Simulation summary

Bi1 Cs1 Ge1 I6 in P-31c, no. 163; HSE06 hybrid DFT; mean atomic volume 52 Å^3/atom
UNi6Ge6 in P6/mmm; rVV10; mean atomic volume 15 Å^3/atom
Ti3Mo3C4 in P3m1; DFT-LDA (remark: doubtful: it includes the strain energy of another functional's geometry); E_form -0.3 eV atom⁻¹
Sr2TiBiSe6 in R-3; r2SCAN meta-GGA; theoretical density 5.310 g cm⁻³; average nearest-neighbour interatomic distance 2.694 Å; lattice parameter a 7.578 Å; lattice constant c 17.09 Å; average Se-site bond length (2 nearest neighbors) 2.720 Å
WMoO6, sheet, +2% biaxial strain in its plane; r2SCAN meta-GGA; strain energy 8.139 meV atom⁻¹; average in-plane stress (tensile positive) 3.706 N/m
Ba5P2OSe in P4/mmm; MS1; calculated electronic band gap 1.1 eV
Pd1 Sn1 Ti6 in P-3, no. 147; r2SCAN meta-GGA; E_form -0.4 eV atom⁻¹
Au1 Ru3 Y2 in R-3m, no. 166; HSE06 hybrid DFT; calculated electronic band gap 0.0 eV
Be1 Cd7 Se1 Te7 in R3m, no. 160; r2SCAN meta-GGA; theoretical density 5.582 g cm⁻³; average nearest-neighbour interatomic distance 2.730 Å; lattice parameter a 4.520 Å; lattice constant c 89.19 Å; average Be-site bond length (4 nearest neighbors) 2.627 Å
Cl1 Pr1 Se1 in P4/nmm, no. 129; HSE06 hybrid DFT; highest spin magnetic moment among all atomic sites 1.910 Bohr magnetons
tetragonal AgInSe2, uniaxial strain ∥ [001]: +2.4%; HSE06 hybrid DFT; mean strain normal to the load axis -0.999 %
Mg1 Mo2 O8 Zn1 in P2, no. 3, under +1.5% shear between [010] and [001]; mBJ (remark: doubtful: the differences between the cells may be largely numerical noise or rounding); directional harmonic mean hole mass ⟨1/mh*⟩⁻¹ 2.901 m₀
As1 In3 Se4 Zn1 in P1, no. 1, ordering with P1 symmetry, 50% of pairs unlike; PET-OMAD-S (machine-learned potential); mean atomic volume 27 Å^3/atom
Be1 Sb2 Si1 in Amm2, no. 38; TM; calculated electronic band gap 0.0 eV
Bi1 Cl6 Cs1 in R-3m, no. 166, at the lattice parameters of CsSbCl6; HSE06 hybrid DFT; average nearest-neighbour interatomic distance 2.659 Å; average Bi-site bond length (6 nearest neighbors) 2.471 Å
Au1 Nb8 in I4/mmm, no. 139; PET-OMAD-S (machine-learned potential); softest optical mode frequency at q = 0 (negative if unstable) 81.87 1/cm
Cd2 Cu1 F8 Sr1 in Cmmm, no. 65; r2SCAN meta-GGA; highest spin magnetic moment among all atomic sites 0.794 Bohr magnetons
ScSbSeTe2, sheet; PET-OMAD-S (machine-learned potential); mean 2D Young's modulus 52.77 N/m
Co1 Ga2 O6 in Pnnm, no. 58, ferromagnetically ordered; DFT (PBEsol); mean atomic volume 10 Å^3/atom
Ca2CdO2I2 in C2/m; PBEsol+D3(BJ); electron effective mass 0.33 m₀
Al3 As1 Ga2 Sb4 in Cm, no. 8; r2SCAN meta-GGA (remark: doubtful); electron effective mass 0.09 m₀
In3 S6 Sc1 in R-3, no. 148, +1% (10-10) biaxial strain, out-of-plane dimension fixed; r2SCAN meta-GGA; average nearest-neighbour interatomic distance 2.578 Å; shortest Sc–neighbor distance in the first coordination shell 2.582 Å; longest Sc bond length in the first coordination shell 2.632 Å
CdAu5P in P4/mmm; r2SCAN meta-GGA; softest optical mode frequency at q = 0 (negative if unstable) 42.61 1/cm
Ge1 Hf1 Ru1 in Pnma, no. 62, +1% (100) biaxial strain, out-of-plane dimension fixed; r2SCAN+SOC; density of states within about 0.4 eV of the Fermi energy 0.341 states/eV per atom